DFT results

compound, symmetry, case, functional, result
GaAlP2, #156, keeping the GaAlAs2 lattice, PET-MAD-S 1.6 (machine-learned potential), lowest zone-center optical phonon frequency (negative if imaginary) 103.5 cm⁻¹
SnSi6C3, #8, -, PET-OMAD-S (machine-learned potential), lowest zone-center optical phonon frequency (negative if imaginary) 90.14 cm⁻¹
GeSnSe4, -, "isolated sheet, biaxial in-plane strain ε = +1.6%", PET-OMAD-S (machine-learned potential), lowest zone-center optical phonon frequency (negative if imaginary) 62.55 cm⁻¹
trigonal Te, #152, -, SCAN, lowest zone-center optical phonon frequency (negative if imaginary) 77.85 cm⁻¹
RuCo3PdSi10, Imm2, -, MACE-MPA-0 (machine-learned potential), lowest zone-center optical phonon frequency (negative if imaginary) 60.62 cm⁻¹
α-Zr, #194, -, SevenNet-0 (machine-learned potential), lowest zone-center optical phonon frequency (negative if imaginary) 57.41 cm⁻¹
SnSi3C4, P-43m, "+1% biaxial strain in the (111) plane, other dimensions held", PBEsol, lowest zone-center optical phonon frequency (negative if imaginary) 216.7 cm⁻¹; average high-frequency dielectric constant 8.083; zero-frequency electronic refractive index (directional average) 2.843
Mn4SnN4, #215, -, PET-OMat-S (machine-learned potential), lowest zone-center optical phonon frequency (negative if imaginary) 66.76 cm⁻¹
InGa3Se4, #156, uniaxially strained by -2.4% along [11-20], PBE+D3(BJ), lowest zone-center optical phonon frequency (negative if imaginary) 18.65 cm⁻¹
TaOs2Al, #225, -, MACE-MPA-0 (machine-learned potential), lowest zone-center optical phonon frequency (negative if imaginary) 162.5 cm⁻¹
SnGeO4, #65, under biaxial strain of +0.5% in the (001) plane, PBEsol, lowest zone-center optical phonon frequency (negative if imaginary) 119.6 cm⁻¹
InAlP2, #115, under biaxial strain of -0.8% in the (001) plane, PET-MAD-S 1.6 (machine-learned potential), lowest zone-center optical phonon frequency (negative if imaginary) 102.3 cm⁻¹
RuNi3Si8, Cmmm, -, GFN1-xTB (tight binding), lowest zone-center optical phonon frequency (negative if imaginary) -97.66 cm⁻¹
CsKCl2, R-3m, -, PBEsol, lowest zone-center optical phonon frequency (negative if imaginary) 68.95 cm⁻¹; average high-frequency dielectric constant 2.472; zero-frequency electronic refractive index (directional average) 1.572; linear birefringence (e-ray index minus o-ray index) 0.003
GaAlSb2, #156, -, LDA, lowest zone-center optical phonon frequency (negative if imaginary) 42.37 cm⁻¹
GeS2, -, "isolated sheet, biaxial in-plane strain ε = +1.6%", SevenNet-l3i5 (machine-learned potential), lowest zone-center optical phonon frequency (negative if imaginary) 117.4 cm⁻¹
TaOBr3, C2/m, -, rVV10, lowest zone-center optical phonon frequency (negative if imaginary) 30.58 cm⁻¹
Hf5SiN8, #82, -, LDA, lowest zone-center optical phonon frequency (negative if imaginary) -58.41 cm⁻¹; average high-frequency dielectric constant 8.236; zero-frequency electronic refractive index (directional average) 2.870
Al3GaO6, Cm, "+4.5% biaxial strain in the (010) plane, other dimensions held", PET-OMAD-S (machine-learned potential), lowest zone-center optical phonon frequency (negative if imaginary) 143.9 cm⁻¹
NaMgHI2, P2/m, -, SevenNet-0+D3(BJ) (machine-learned potential), lowest zone-center optical phonon frequency (negative if imaginary) 40.39 cm⁻¹
SrSi2, P6/mmm, -, PBEsol, lowest zone-center optical phonon frequency (negative if imaginary) 14.46 cm⁻¹
ZrTa2C3, #164, uniaxially strained by +2.4% along [0001], r²SCAN, lowest zone-center optical phonon frequency (negative if imaginary) 88.65 cm⁻¹
RbO4I, #216, -, PBE, lowest zone-center optical phonon frequency (negative if imaginary) -95.20 cm⁻¹
SiGe, #166, "-1.5% (11-20) biaxial strain, out-of-plane dimension fixed", LDA, lowest zone-center optical phonon frequency (negative if imaginary) 73.93 cm⁻¹